{"formula": "5-atom Mg cluster on bare C54-TiSi2(001)", "case": "most stable horizontal arrangement", "xc": "r2SCAN+rVV10", "remark": "the thin slab distorts; the surface is metastable, as it has a lower form", "minimum Mg-Mg interatomic distance in the cluster [Å]": 2.86, "distance to the nearest surface Si atom [Å]": 2.60, "Hirshfeld-partitioned net spin moment on the supported cluster [μ_B]": 0.0, "energy to detach the cluster from the support with its shape held frozen (positive if bound) [eV]": 7.46}
{"formula": "adsorbed Mg2 cluster on an α-cristobalite SiO2(101) slab with areal densities of 2.4 nm⁻² for OSi(CH3)3 and 2.4 nm⁻² for OH", "case": "energetically best mounded or standing shape", "xc": "r2SCAN+rVV10", "remark": "an atom lies within the surface", "minimum Mg-Mg interatomic distance in the cluster [Å]": 3.45, "distance to the nearest surface H atom [Å]": 3.00, "overall charge state of the cluster from Bader charge analysis [e]": 0.21, "Hirshfeld-partitioned net spin moment on the supported cluster [μ_B]": 0.0, "energy to detach the cluster from the support with its shape held frozen (positive if bound) [eV]": 0.31}
{"formula": "a 2-atom Mg cluster on bare β-Mo2N(001)", "case": "lowest flat-lying form", "xc": "PBEsol", "minimum Mg-Mg interatomic distance in the cluster [Å]": 3.09, "distance to the nearest surface N atom [Å]": 2.10, "overall charge state of the cluster from Bader charge analysis [e]": 1.86, "Hirshfeld-partitioned net spin moment on the supported cluster [μ_B]": 0.0, "energy to detach the cluster from the support with its shape held frozen (positive if bound) [eV]": 3.80}